At the rev-vdW-DF2 level, AsSeI (P3m1) shows an incompressibility of 27 GPa.

At the mBJ level, Al2B3N5 (I-4m2) (-2% biaxial strain in the (100) plane) shows a computed smallest direct gap of 4.470 eV.